Simulation summary

compound & space group & case & functional & remark & result \\
\hline
SrMg$_{2}$PtGa & I4mm & - & DFT (PBEsol) & - & volume 22.5 Å³/atom \\
tellurium trioxide & Pnnm & - & PET-OMat-S+D3(BJ) (machine-learned potential) & without LO-TO splitting & top optical phonon 775 cm-1 \\
Cu$_{2}$Ge & P$\bar{6}$2m & - & r2SCAN meta-GGA & - & density of states within about 0.2 eV of the Fermi level 0.293 states/eV per atom \\
MgCuAl & P-62m & - & HSE06 hybrid DFT & - & calculated band gap 0.00 eV \\
ordered Ta$_{0.5}$Nb$_{1.5}$Rh$_{2}$In & Amm2 & - & DFT (PBEsol) & - & density of states within about 0.4 eV of the Fermi level 0.806 states/eV per atom; highest zone-centre vibration of the computed cell 247.8 cm⁻¹; energy of mixing from Ta2Rh2In and Nb2Rh2In in the I4/mmm structure 0.933 meV/atom \\
ordered GaTeBr$_{0.5}$I$_{0.5}$ & Cm & - & rVV10 & - & energy of formation -0.59 eV/atom \\
Ag$_{2}$AlBSe$_{4}$ & I$\bar{4}$ & - & PET-OMAD-S (machine-learned potential) & - & lowest optical phonon at the zone centre (negative if imaginary) 23.41 cm⁻¹; mean lattice thermal conductivity at 300 K 0.846 W/(m K); lattice thermal conductivity across the c axis at 300 K 0.866 W/(m K); lattice thermal conductivity along the c axis at 300 K 0.806 W/(m K); mean lattice thermal conductivity at 300 K with a single isotope of each element 0.857 W/(m K) \\
BaWAs$_{3}$ & C2/m & external pressure of 4.5 GPa & r2SCAN meta-GGA & - & change in volume -8.603 % \\
PdSnSe$_{4}$ & C2/m & - & rev-vdW-DF2 & - & volume 24.0 Å³/atom \\
tungsten diphosphide & Cmc2$_{1}$ & [010]–[100] shear strain: +6.75% & AM05 & - & density of states within about 0.2 eV of the Fermi level 0.179 states/eV per atom \\
Zr$_{2}$TaIr & P4$_{2}$/mmc & lattice parameters set to Ti$_{2}$TaIr values & HSE06 hybrid DFT & - & calculated band gap 0.00 eV \\
stannite Ag2GeS4Zn & - & - & HSE06 hybrid DFT & - & volume 21.8 Å³/atom \\